layered perovskite Sr₂MoO₄, -2.4% [110] uniaxial strain / PBE / density of states within about 0.2 eV of the Fermi energy 0.330 states/eV per atom